First-principles data

We ran DFT-r2SCAN on dithorium triselenide (Pnma, No. 62) (remark: the magnetic order is undecided) and found that its largest atom-resolved magnetic moment is 0.11 μB, its spontaneous magnetization is 0.04 T and its magnitude of the spin polarization at the Fermi level is 42 %. We ran DFT-r2SCAN on BaTaAg (P-3m1) (remark: the magnetic order is undecided) and found that its largest atom-resolved magnetic moment is 0.07 μB, its spontaneous magnetization is 0.00 T and its magnitude of the spin polarization at the Fermi level is 4 %.